Computed values

BiCa$_2$I (space group R$\bar{3}$m, rhombohedral) | r2SCAN+rVV10 | net magnetic moment 0.00 μB per atom
samarium digermanate (Sm$_2$Ge$_2$O$_7$) (space group P4$_1$2$_1$2, tetragonal) | r2SCAN (remark: 4f moments left out) | net magnetic moment 0.00 μB per atom
Fr$_2$O$_9$Si$_4$ (space group P6$_3$/m, hexagonal) | HSEsol | net magnetic moment 0.00 μB per atom
O$_5$TaTiTl (space group Pnma, orthorhombic) | r2SCAN | net magnetic moment 0.00 μB per atom
BrIIn$_2$ (space group Amm2, orthorhombic) | r2SCAN+rVV10 | net magnetic moment 0.00 μB per atom
Mg3WO6 (space group R3) | r2SCAN | net magnetic moment 0.00 μB per atom
PdCr2O6 (space group P2/m) | r2SCAN (remark: the magnetic order is undecided) | net magnetic moment 0.00 μB per atom
C$_2$NbSc (space group R$\bar{3}$m, rhombohedral) | r2SCAN+rVV10 | net magnetic moment 0.00 μB per atom
Ga$_2$Ge$_2$LiNaSe$_8$ (space group P$\bar{4}$, tetragonal) | r2SCAN+rVV10 | net magnetic moment 0.00 μB per atom
Ba$_2$CdIn (space group Fm$\bar{3}$m, cubic) | r2SCAN | net magnetic moment 0.00 μB per atom
AcBiHf$_{15}$O$_{48}$Sr$_{15}$ (space group P1, triclinic) | r2SCAN0 | net magnetic moment 0.00 μB per atom
AgAu$_3$Ni$_2$Pt$_4$ (space group C2/m, monoclinic) | r2SCAN+rVV10 (remark: the magnetic order is undecided) | net magnetic moment 0.00 μB per atom
OsSiTe (space group P2$_1$/c, monoclinic) | r2SCAN+rVV10 | net magnetic moment 0.00 μB per atom
spinel trihafnium tetranitride | r2SCANh | net magnetic moment 0.00 μB per atom
Ba$_{23}$HgMo$_8$O$_{48}$ (space group P$\bar{1}$, triclinic) | r2SCANh | net magnetic moment 0.00 μB per atom
Ni$_{25}$Ta$_4$ (space group I$\bar{4}$3m, cubic) | r2SCAN (remark: the magnetic order is undecided) | net magnetic moment 0.21 μB per atom
GaNY (space group P4/nmm, tetragonal) | r2SCAN | net magnetic moment 0.00 μB per atom
FePt2 (space group I4/mmm) | r2SCAN | net magnetic moment 1.30 μB per atom
Ni$_2$Pd$_5$ (space group P$\bar{3}$, trigonal) | r2SCAN | net magnetic moment 0.00 μB per atom
vanadium antimonate (VSbO$_4$) (space group P2$_1$/m, monoclinic) | r2SCAN+D4 | net magnetic moment 0.00 μB per atom
Nb5Te2Br8 (space group C2/m) | r2SCAN+D4 (remark: the magnetic order is undecided) | net magnetic moment 0.00 μB per atom
Ge$_4$Na$_3$Pt$_4$ (space group I$\bar{4}$3m, cubic) | r2SCAN | net magnetic moment 0.00 μB per atom
B$_5$GeSi (space group C2, monoclinic) | r2SCAN | net magnetic moment 0.00 μB per atom
O$_{10}$Ru$_3$Sr$_4$ (space group Cmce, orthorhombic) | r2SCAN (remark: the magnetic order is undecided) | net magnetic moment 0.35 μB per atom
TlAl7Cr8Sb8O48 (space group Cmm2) | r2SCAN (remark: the magnetic order is undecided) | net magnetic moment 0.17 μB per atom
O$_6$Sn$_4$Ti (space group P$\bar{4}$2$_1$c, tetragonal) | PBEsol | net magnetic moment 0.00 μB per atom
C$_{13}$Ta$_{15}$ (space group R$\bar{3}$m, rhombohedral) | r2SCAN | net magnetic moment 0.00 μB per atom
AgBa$_4$F$_4$KNa$_2$Te$_4$ (space group P$\bar{4}$2m, tetragonal) | r2SCAN+rVV10 | net magnetic moment 0.00 μB per atom
SbTe$_5$ (space group P2/m, monoclinic) | r2SCAN+rVV10 | net magnetic moment 0.00 μB per atom
KNaCu2O4 (space group Pmmn) | r2SCAN+U | net magnetic moment 0.00 μB per atom
Gd$_2$O$_5$Ti (space group P2$_1$/c, monoclinic) | HSE06 (remark: the magnetic order is undecided) | net magnetic moment 0.00 μB per atom
AsNiSc (space group F$\bar{4}$3m, cubic) | HSE06 | net magnetic moment 0.00 μB per atom